Calculated properties

Calculations on a Ga atom (bonded to 4 O; 2.83 Å from the defect) at interstitial H (charge -1; as a hydroxyl; nearest metals Ga at 2.3 Å, Ga at 2.8 Å, In at 3.3 Å, In at 3.3 Å and In at 3.6 Å) in a-InGaZnO4 cooled at a rate of 270 × 10¹² K/s with LAK on r²SCAN geometries (remark: such values missed their lab check; a learned potential made the glass; metals trap two of the electrons, and in HSE06 such forms are almost never as stable as charge +1) yield a quadrupole coupling C_Q of ⁷¹Ga of 31.4 MHz.